Computed values

formula  symmetry  case  theory  remark  result
Ge₂Si₃Sn  Pmm2  substitutional Sb impurity at the Sn site (SbSn) (site 1 of 2), 1 out of 4  optB88-vdW  -  calculated widest gap near the Fermi level 0.219 eV; calculated gap between filled and empty levels 0.000 eV
HfTi5AlC3  R3m  neutral Ti interstitial, 40-atom cell, from the pure elements  DFT-PBEsol  -  formation energy 3.82 eV
Li₂NbSe₄V(112̄0) slab  P6̄m2  6.8 Å thick  DFT-PBEsol  -  mean distance to the nearest neighbour 2.481 Å; distance between the film's outermost nuclei 5.542 Å; shortest distance between two atoms 2.263 Å
As4S3Te3  -  Bi substituting for Te (6-fold site) in a sheet, 1 in 6  PBEsol+D3(BJ)  doubtful  net spin moment of the cell 0.319 μB; largest spin moment on one atom 0.048 μB
CuMgP(101̄0) slab  P6̄2m  16.3 Å thick  BEEF-vdW  -  work function 3.34 eV
ordered Cd₀.₄Zn₀.₆S(010) slab  Cm  3.9 Å thick  DFT (r2SCAN)  -  ionization energy 6.29 eV
Au₃BiMg₂(110) slab  P4/mmm  7.1 Å thick  hybrid DFT (HSE06)  doubtful  work function 4.08 eV
Cd3HgSe4  Pmc21  (110) surface, 11.3 Å film  DFT-PBEsol  -  ionization energy 5.64 eV
ClH₂Y(112̄0) slab  P6/mmm  7.6 Å thick  DFT-PBEsol  -  calculated band gap 1.61 eV
Ge₂In₄Sr₃(110) slab  C2/m  17.2 Å thick  SG4  -  density of states within about 0.2 eV of the Fermi level 0.226 states/eV per atom
AgCuS₄SiZn  Pc  -  DFT-PBEsol  -  volume 18.8 Å³/atom
IrRh₂Zn(100) slab  I4̄m2  3.8 Å thick  TM  -  work function 4.90 eV